{"compound": "ZrTe3", "system": "neutral Zr vacancy in a sheet, 32-atom cell", "method": "DFT-PBEsol", "remark": "doubtful", "work function [eV]": 4.93}
{"compound": "TlSe-type GaInSe₂", "system": "(100) surface plane, film thickness 8.1 Å", "method": "DFT (LDA)", "work function [eV]": 5.15}